Hf3MoW2C3N3 in No. 157
functional: r2SCAN
remark: doubtful: it includes the strain energy of another functional's geometry
mixing enthalpy with respect to P3m1 HfMoCN and P3m1 HfWCN: -0.887 meV/atom